Calculated properties

Q: What does DFT (LDA) give for Mg2ZrTiO6 (C2/m, No. 12)?
A: The hole eff. mass (directional harmonic avg.) is 1.055 m₀.